First-principles data

Compound & Symmetry & Functional & Incompressibility [GPa] \\
\hline
hexagonal Ti₃Nb₃Ge₂Si & P6̄2m, #189 & PET-OMAD-S (machine-learned potential) & 153 \\
V2IrC & R3m & GGA-PBEsol & 296 \\